Calculated properties

| Compound | Space group | System | Functional | Remark | Result |
|---|---|---|---|---|---|
| monoclinic Nb-Ni-Ru compound Nb8Ni3Ru | C2/m | -1% biaxial strain in the (001) plane | optB88-vdW | - | density of states within about 0.4 eV of the Fermi level 0.995 states/eV per atom |
| orthorhombic vanadium selenide VSe | Pnma | - | r²SCAN | - | density of states within about 0.4 eV of the Fermi level 0.760 states/eV per atom |
| SrN | C2/m | - | r²SCAN | - | density of states within about 0.4 eV of the Fermi level 0.450 states/eV per atom |
| monoclinic La6P4TeSe | C2/m | - | vdW-DF3-opt2 | - | density of states within about 0.4 eV of the Fermi level 0.334 states/eV per atom; energy of mixing from La3P2Te and La3P2Se in the Immm structure 1.952 meV/atom |
| orthorhombic lanthanum ruthenium platinum silicide La2RuPtSi6 | Amm2 | - | HISS | - | density of states within about 0.4 eV of the Fermi level 0.246 states/eV per atom; energy of mixing from LaPtSi3 and LaRuSi3 in the I4mm structure -19.03 meV/atom |
| trigonal NbSi5C4Ge2 | P3m1 | - | SCAN | - | density of states within about 0.4 eV of the Fermi level 0.274 states/eV per atom |
| TaAs2 | P6222 | - | r²SCAN | - | density of states within about 0.4 eV of the Fermi level 0.499 states/eV per atom; highest zone-centre vibration of the computed cell 211.0 cm⁻¹ |
| monoclinic NbSO | Pm | - | rVV10 | - | density of states within about 0.4 eV of the Fermi level 0.482 states/eV per atom; highest zone-centre vibration of the computed cell 535.1 cm⁻¹ |
| tetragonal La2Y4SnSiC2 | I4/mmm | - | HSE | - | density of states within about 0.4 eV of the Fermi level 0.399 states/eV per atom; shear modulus (Hill average) 58.68 GPa; Young's modulus (Hill average) 141.4 GPa; highest zone-centre vibration of the computed cell 476.6 cm⁻¹; Poisson's ratio (Hill average) 0.205; longitudinal speed of sound in a polycrystal 5.378 km/s |
| orthorhombic Ti2MoWGe4Si4 | C222 | - | optPBE-vdW | - | density of states within about 0.4 eV of the Fermi level 0.397 states/eV per atom |
| tetragonal Hf-Pd-Al compound HfPd2Al | I4/mmm | - | LAK | - | density of states within about 0.4 eV of the Fermi level 0.508 states/eV per atom; energy relative to the Fm-3m structure 0.38 meV/atom |
| ZnSnSb2 | Cm | - | r²SCAN | - | density of states within about 0.4 eV of the Fermi level 0.118 states/eV per atom |
| rhombohedral ytterbium niobium oxide Yb6NbO12 | R-3 | on the lattice of Y6NbO12 | r²SCAN | doubtful: two programs disagree under PBEsol | density of states within about 0.4 eV of the Fermi level 2.500 states/eV per atom |
| VRuIr2O8 | Immm | - | HSE | - | density of states within about 0.4 eV of the Fermi level 0.143 states/eV per atom; spin polarisation near the Fermi level 87.95 %; largest spin moment on one atom 1.114 μB |
| BaSrAg2Ga6 | Amm2 | - | HSE | - | density of states within about 0.4 eV of the Fermi level 0.326 states/eV per atom; shear modulus (Hill average) 26.72 GPa; Young's modulus (Hill average) 68.26 GPa; highest zone-centre vibration of the computed cell 203.0 cm⁻¹; Poisson's ratio (Hill average) 0.278; longitudinal speed of sound in a polycrystal 3.701 km/s |
| hexagonal tungsten titanium carbide WTi5C6 | P-6m2 | on the lattice of WMo5C6 | HSE | - | density of states within about 0.4 eV of the Fermi level 0.247 states/eV per atom |
| tetragonal calcium magnesium rhodium nitride CaMg3Rh4N4 | I-42m | - | TPSS | - | density of states within about 0.4 eV of the Fermi level 0.388 states/eV per atom |
| 1T-VTe2 | - | - | rVV10 | - | density of states within about 0.4 eV of the Fermi level 0.867 states/eV per atom; spin polarisation near the Fermi level 63.69 %; largest spin moment on one atom 1.370 μB |
| TiCoSi | P4/nmm | - | HSE | - | density of states within about 0.4 eV of the Fermi level 0.475 states/eV per atom; highest zone-centre vibration of the computed cell 438.7 cm⁻¹ |
| monoclinic Ti-Mo-W-Al compound Ti4MoWAl6 | C2/m | +1.6% uniaxial strain along [010] | r²SCAN | - | density of states within about 0.4 eV of the Fermi level 0.570 states/eV per atom; energy relative to the unstrained cell 1.623 meV/atom; uniaxial stress, positive in tension 2.506 GPa |
| ZrSc7Sn4 | I-42m | - | HSE | - | density of states within about 0.4 eV of the Fermi level 0.469 states/eV per atom |
| hexagonal zirconium niobium nitride ZrNbN2 | P-6 | on the lattice of ZrWN2 | HSE | - | density of states within about 0.4 eV of the Fermi level 0.319 states/eV per atom |
| orthorhombic W2S3Se | Imm2 | on the lattice of Sn2S3Se | optB88-vdW | - | density of states within about 0.4 eV of the Fermi level 0.601 states/eV per atom |
| SrAuAg | P-1 | - | mBEEF | - | density of states within about 0.4 eV of the Fermi level 0.343 states/eV per atom |
| orthorhombic Mn-Fe-Al compound MnFe3Al2 | Cmmm | - | rVV10 | - | density of states within about 0.4 eV of the Fermi level 1.086 states/eV per atom; spin polarisation near the Fermi level 29.24 %; largest spin moment on one atom 1.576 μB |
| monoclinic Nb3SeTe8 | C2/m | - | HSE06+D3(BJ) | - | density of states within about 0.4 eV of the Fermi level 0.442 states/eV per atom |
| monoclinic Nb-Pt-Cu-Ni compound Nb6Pt3CuNi2 | C2/m | - | LDA | - | density of states within about 0.4 eV of the Fermi level 0.713 states/eV per atom |
| tetragonal Sc-Zr-Fe-Co compound ScZrFeCo | P4mm | - | HSE | - | density of states within about 0.4 eV of the Fermi level 0.245 states/eV per atom; highest zone-centre vibration of the computed cell 318.6 cm⁻¹ |
| tetragonal Ta-Nb-Mo-Rh compound TaNb2Mo2Rh | I4mm | at 8 GPa | GGA-PBEsol | - | density of states within about 0.4 eV of the Fermi level 0.677 states/eV per atom |
| monoclinic Nb-Pt-Cu compound Nb2PtCu | C2/m | - | r²SCAN+rVV10 | - | density of states within about 0.4 eV of the Fermi level 0.663 states/eV per atom |
| InTaSe4 | P2/c | +2% uniaxial strain along [100] | MS2 | - | density of states within about 0.4 eV of the Fermi level 0.143 states/eV per atom |
| monoclinic Mn-Fe-Ga compound Mn4FeGa | C2/m | - | r²SCAN | doubtful | density of states within about 0.4 eV of the Fermi level 0.630 states/eV per atom; spin polarisation near the Fermi level -11.70 %; largest spin moment on one atom 3.758 μB |